Computed values

r²SCAN ΔSCF on r²SCAN+rVV10 geometries predicts that a Ti atom (bonded to 4 N, and to Ge of the surface) of intact adsorbed Ti(NMe2)4 on bare (100)-oriented germanium surface with asymmetric dimers in a primitive (2×2) pattern (coverage 0.78 per nm²) (remark: not checked against measurements; less sure for a transition metal in a compound) has an initial-state part of the Ti 2p3/2 shift (relative to Ti bonded to 4 N in gaseous Ti(NMe2)4) of 2.72 eV.